{"formula": "Cu2SnTe3", "sg": "Imm2, orthorhombic", "case": "(011) surface, outermost layer half a layer of Cu, subsurface Te", "xc": "r2SCAN+rVV10", "average surface energy of the two slab faces [J/m^2]": 0.52, "half the trace of the mean surface stress tensor (tensile positive) [N/m]": 0.0}